1. single Rh atom adsorbed at a close-packed step of Nb(110): r2SCAN+rVV10 (remark: this method missed its lab check on metal adatoms; the program warned about an electronic state; the slab's magnetism may be an artefact) adsorption energy of the adatom attached to the step from the lower terrace, free-atom reference (negative = bound) -6.719 eV
2. a single In adatom at an A step (with a square microfacet) of Pt(111): DFT (PBEsol) (remark: the same calculation in r2SCAN+rVV10 missed its lab check on metal adatoms) adsorption energy of the adatom attached to the step from the lower terrace, free-atom reference (negative = bound) -4.817 eV
3. isolated Sb adatom at the B-type step (triangular microfacet) on Ag(111): DFT (PBEsol) (remark: not checked against measurements) adsorption energy of the adatom attached to the step from the lower terrace, free-atom reference (negative = bound) -3.786 eV
4. single Co atom adsorbed at a close-packed step of Ir(100): RPBE (remark: the same calculation in r2SCAN+rVV10 missed its lab check on metal adatoms) adsorption energy of the adatom attached to the step from the lower terrace, free-atom reference (negative = bound) -4.519 eV